formula & space group & system & method & tensile modulus at low strain [GPa] \\
\hline
SiC & P63mc & wurtzite structure, in tension along [0001], other stresses relaxed & r2SCAN & 571 \\